| compound | symmetry | theory | remark | result |
|---|---|---|---|---|
| GaZn3Pt10Y2 | Amm2 | r²SCAN | - | V/N 15.8 Å³ per atom |
| Sc2Sr2O5 | P4/mmm | vdW-DF2 | doubtful: it includes the strain energy of another functional's geometry | E_form -3.59 eV per atom |